baddeleyite-type HfO2, silver interstitial (Ag_i), total magnetic moment 1 μB for q = 0 and 0 μB for q = -1 | HSE (remark: one charge is never the lowest (negative U); one vibration describes it poorly; the host also self-traps holes; such values missed their lab check) | photoluminescence linewidth at 0 K for recombination of a valence-band hole with the defect in charge state -1 0.47 eV